{"formula": "calcium scandium arsenide CaScAs", "sg": "I4/mmm", "xc": "DFT-r2SCAN", "mean Bader basin volume (Ca) [Å³]": 15.2, "mean Bader basin volume (Sc) [Å³]": 17.3, "mean Bader basin volume (As) [Å³]": 38.9}
{"formula": "yttrium nickel indium germanide Y4Ni2InGe4", "sg": "C2/m", "xc": "DFT-r2SCAN", "mean Bader basin volume (Y) [Å³]": 15.9, "mean Bader basin volume (Ni) [Å³]": 16.0, "mean Bader basin volume (In) [Å³]": 28.6, "mean Bader basin volume (Ge) [Å³]": 23.5}